Calculated properties

CuPt-ordered GaP0.5As0.5, under an applied pressure of 1.5 GPa; CHGNet 0.3.0 (machine-learned potential); mean atomic volume 21.5 Å^3/atom
Sn4BiAs2 in P1; PET-OMat-S (machine-learned potential); mean atomic volume 31.7 Å^3/atom